DFT results

MgMn3SeTe3 [Amm2]
functional: r²SCAN
remark: not the ground state
net magnetization: 1.88 μB/atom